Computed values

DFT-r2SCAN predicts that Ti2NbPd (Fm-3m) has an rms Fermi velocity of 3.37 10⁵ m/s, an intraband plasma frequency for a-axis polarisation of 4.41 eV, a plasma frequency along the b axis of 4.41 eV and an unscreened plasma frequency along c of 4.41 eV.
r2SCAN, intrinsic part, bands filled at 300 K gives AuGa (Pnma) a r2SCAN spin Hall conductivity with spin polarization parallel to the spin current of 106 ħ/e S/cm and an intrinsic spin Hall conductivity calculated with r²SCAN of 207 ħ/e S/cm.